Simulation summary

Calculations on ordered Cs₁.₅Na₀.₅UTe₃ in C2/m with r²SCAN+rVV10 yield a spin polarization of the current of 100 %.